First-principles data

diamond (C), substitutional Ti impurity (Ti_C), charge -1, spin 1/2, about D2d symmetry, nucleus: C with 4 C at 1.54 to 1.56 Å, 2.96 Å from the atom with the most spin, mean of 4 alike / DD-PBE0 on HSE06 geometries / ¹³C Fermi contact term a -1.46 MHz / ¹³C anisotropic hyperfine parameter b (A∥ = a + 2b) 0.57 MHz / net unpaired spin inside the atomic Voronoi polyhedron 0.000 electrons
4H-SiC, O in an interstitial position paired with O in an interstitial position (Oᵢ–Oᵢ), 4H polytype, charge -1, spin 1/2, about C1 symmetry, nucleus: C with 4 Si at 1.87 to 1.92 Å, 4.56 Å from the atom with the most spin / DD-PBE0 on HSE06 geometries (remark: this charge is never the stable one) / ¹³C Fermi contact term a 19.9 MHz / ¹³C anisotropic hyperfine parameter b (A∥ = a + 2b) 6.72 MHz / net unpaired spin inside the atomic Voronoi polyhedron 0.062 electrons